We ran r2SCAN+SOC on Cu6Y2Ca in P6/mmm and found that its electronic DOS in a window of about ±0.2 eV centered on the Fermi energy is 0.520 states/eV per atom. When the (100) surface of IrCo2Pt in P4/nmm (3.7 Å film) is calculated with PBEsol+SOC, the electronic DOS in a window of about ±0.2 eV centered on the Fermi energy is 1.612 states/eV per atom, the largest local magnetic moment (spin contribution) is 1.891 μ_B and the maximum magnitude of the site-projected orbital moment is 0.095 μ_B. When the (101) surface plane of AlNiHf4 in P4/mcc (d_slab = 8.1 Å) is calculated with DFT-PBEsol, the electronic DOS in a window of about ±0.2 eV centered on the Fermi energy is 1.080 states/eV per atom. When the (100) surface plane of Ga3CuGd in I4mm (d_slab = 6.1 Å) is calculated with hybrid DFT (HSE06), the electronic DOS in a window of about ±0.2 eV centered on the Fermi energy is 0.397 states/eV per atom, the spin polarisation of the electronic states near the Fermi level is 17.30 % and the largest local magnetic moment (spin contribution) is 7.184 μ_B. We ran vdW-DF3-opt1 on Ag2Pt5Mg in I4/mmm and found that its electronic DOS in a window of about ±0.2 eV centered on the Fermi energy is 0.783 states/eV per atom. When the (110) surface of NbPd in P4/mmm (9.8 Å film) is calculated with DFT-PBEsol, the electronic DOS in a window of about ±0.2 eV centered on the Fermi energy is 0.977 states/eV per atom. When the (110) surface of CrMnAl2 in P4mm (10.2 Å film) is calculated with vdW-DF2, the electronic DOS in a window of about ±0.2 eV centered on the Fermi energy is 0.688 states/eV per atom. When Sn2Pd6Si in P-62m is calculated with hybrid DFT (HSE06), the electronic DOS in a window of about ±0.2 eV centered on the Fermi energy is 0.189 states/eV per atom. We ran r2SCAN+SOC on the (11-20) surface plane of VTi3C2Sb2 in P3m1 (d_slab = 8.0 Å) and found that its electronic DOS in a window of about ±0.2 eV centered on the Fermi energy is 0.477 states/eV per atom. We ran DFT-PBEsol on the (110) surface of B2 PtAl in Pm-3m (8.6 Å film) and found that its electronic DOS in a window of about ±0.2 eV centered on the Fermi energy is 0.396 states/eV per atom. We ran hybrid DFT (HSE06) on the (10-10) surface plane of AlCu2Ti in P6_3/mmc (d_slab = 10.6 Å) and found that its electronic DOS in a window of about ±0.2 eV centered on the Fermi energy is 0.366 states/eV per atom. We ran DFT-PBEsol on the (100) surface plane of Ga2TiHf2 in P4/mbm (d_slab = 6.9 Å) and found that its electronic DOS in a window of about ±0.2 eV centered on the Fermi energy is 1.028 states/eV per atom, its spin polarisation of the electronic states near the Fermi level is 7.73 % and its largest local magnetic moment (spin contribution) is 0.883 μ_B.